Simulation summary

| Compound | Space group | Functional | Closest Mn–Br contact distance [Å] | Closest Na–Br contact distance [Å] | Closest Rb–Br contact distance [Å] |
|---|---|---|---|---|---|
| Rb3Na3MnBr8 | R-3m | r²SCAN+U+rVV10 | 2.74 | 2.96 | 3.35 |